First-principles data

MS0 gives Pb3Sn3S4Se2 (space group P3m1) (remark: doubtful: the cells may differ in a second way, such as a distortion that only some of them made, so their differences needn't come from the stated change) a computed band gap of 0.27 eV. vdW-DF-C09 predicts that IrSiZr (space group P-62m) has a computed band gap of 0.00 eV. In experiments on IrSiZr (C37 (Co2Si type), Pnma), the band gap is 0 eV (a metal, no gap). DFT-HSE06 gives BSSb (space group R-3m) a computed band gap of 0.00 eV. PBE0-1/3 gives GePt4Si2SnZr4 (space group Pm) (+1.2% uniaxial strain along [001]) a computed band gap of 2.53 eV.